{"formula": "clean Cu(100)", "case": "surface Cu atom (bonded to 8 Cu, and to O of the adsorbate; level with the adsorbate-free surface's top heavy atom; one of 6 alike) beside reacted H2O2 (split into 2 × OH (on Cu)), 0.99 nm⁻² coverage", "xc": "RPBE ΔSCF on r2SCAN+rVV10 geometries", "remark": "other products may be lower", "binding energy of the Cu 2p3/2 photoemission line (zero at the Fermi level, calibrated using one measured line) [eV]": 932.37, "Cu 2p3/2 binding energy shift relative to the substrate peak [eV]": -0.44}